## ScPtIn intermetallic [No. 189], (30-32) slab
r²SCAN results
surface energy per unit area: 1.3 J/m2

## magnesium chromium boride (MgCrB4) [No. 55], (010) slab
PBEsol results
surface energy per unit area: 3.1 J/m2